Simulation summary

Calculations on an O atom (bonded to 1 In and 2 Ga at 1.85 to 2.09 Å) in a-InGaZnO4 model prepared by cooling at 270 K/ps (quenched, defect-free, sample ID 6) with r2SCAN with semicore states (remark: such values missed their lab check; a learned potential made the glass) yield a quadrupole coupling C_Q of ¹⁷O of 6.09 MHz.